First-principles data

According to DD-RSH-CAM, Gd on the Si site in 4H-SiC (on the 2a site with 4 C neighbours at a mean 1.88 Å) has a distance between Gd and its nearest neighbor C in the +1 charge state of 2.25 Å, a Gd off-site displacement, q = +1 of 0.24 Å, a distance between Gd and its nearest neighbor C in the 0 charge state of 2.23 Å, a Gd off-site displacement, q = 0 of 0.18 Å, a distance between Gd and its nearest neighbor C in the -1 charge state of 2.24 Å and a Gd off-site displacement, q = -1 of 0.06 Å.

At the DD-RSH-CAM level, Gd on C's site in C (Fd-3m) shows a distance between Gd and its nearest neighbor C in the +2 charge state of 1.94 Å, a Gd off-site displacement, q = +2 of 0.33 Å, a distance between Gd and its nearest neighbor C in the +1 charge state of 1.94 Å, a Gd off-site displacement, q = +1 of 0.28 Å, a distance between Gd and its nearest neighbor C in the 0 charge state of 1.94 Å and a Gd off-site displacement, q = 0 of 0.30 Å.